First-principles data

Crystal; System; Method; Remark; ¹⁷O NMR quadrupolar coupling parameter C_Q [MHz]; EFG asymmetry parameter η
a-InGaZnO₄ model prepared by cooling at 3 K/ps; "O atom (bonded to 1 Ga and 2 Zn; to 1 In, 1 Ga and 2 Zn without the defect; 3.56 Å from the defect) at interstitial H (charge -1; as a hydroxyl; nearest metals In at 2.5 Å, In at 2.5 Å, In at 2.7 Å, Zn at 2.8 Å and Zn at 2.8 Å)"; DFT-r2SCAN; "such values missed their lab check; a learned potential made the glass; it may ionize in a larger cell; metals trap two of the electrons, and in HSE06 such forms are almost never as stable as charge +1; includes a lasting rearrangement of the glass"; -6.02; 0.73